First-principles data

We ran r²SCAN on orthorhombic ZrTeCl2 [Pnma] and found that its volume is 31.4 Å³/atom.
When monoclinic Pb2CdO2Cl2 [C2/m] is calculated with r2SCAN+rVV10, the volume is 21.4 Å³/atom.